{"compound": "orthorhombic ordered Nb0.5Ta0.5", "space_group": "#65", "method": "GGA-PBEsol", "DOS within ~0.2 eV of E_F [states/eV per atom]": 1.390, "⟨v_F⟩ [10⁵ m/s]": 5.420}